DFT results

HSE gives AuCu2VSe4 in P-42m (on the lattice of AgCu2VSe4) a computed lowest direct band-gap energy E_dir of 1.801 eV.

r²SCAN gives Pb2OFI in Cmme a ΔEf of -1.63 eV atom⁻¹.

SevenNet-0 (machine-learned potential) predicts that MgY2SnO6 in R-3 has an average volume per atom of 12.9 Å^3/atom.

SevenNet-0 (machine-learned potential) gives Fe2BiSbO8 in Immm (+0.8% uniaxial strain along [100]) an average volume per atom of 12.1 Å^3/atom.